A neutral missing O atom in O10TlV4 (C2/m) (oxygen chemical potential at its upper limit) was studied in r2SCAN+U, where its formation energy equals 1.97 eV.
Within r2SCAN, a neutral missing N atom in N3O2Zr8 (C2/m) (nitrogen chemical potential at its upper limit) is found to have a formation energy of 3.39 eV.